First-principles data

When a 2D form of InSiS3 (P-31m) (1L nanosheet) is calculated with PET-MAD-S 1.6+D3(BJ) (machine-learned potential), the heat of formation is -0.75 eV per atom.